Computed values

PBEsol run on Zn/1T-PtSe2 monolayer (single adatom) (remark: the same calculation in r2SCAN+rVV10 missed its lab check on metal adatoms) finished: E_ads (vs. isolated atom, negative = bound) = -0.367 eV
r2SCAN+rVV10 run on single Na adatom, θ-TaN(0001) with full NH coverage in place of the next N (remark: this method missed its lab check on metal adatoms; the program warned about an electronic state; the slab's magnetism may be an artefact; an idealized termination) finished: E_ads (vs. isolated atom, negative = bound) = -1.519 eV